According to GGA-PBEsol, the band of the Si-O stretch of OH bonded to Hf and Si (one mode per cell) at the reacting site after the step O-H* + O-Hf(OMe)3* → (O)2Hf(OMe)2* + MeOH (earlier: Hf(OMe)4 monomer binds at O-H and loses OMe as MeOH) on amorphous SiO2 with 4.1 OH per nm² (1.5 nm² cell) (remark: not checked against measurements; one small patch, and a learned potential made the glass; the product may have lower forms; rough, from few k-points) has an infrared intensity per cell, sum of the two in-plane polarizations of 270 km/mol.